Simulation summary

With PBEsol, we obtain for CdBe3F8 (C2/m) a mean distance from the Be site to its 6 nearest neighbours of 1.812 Å.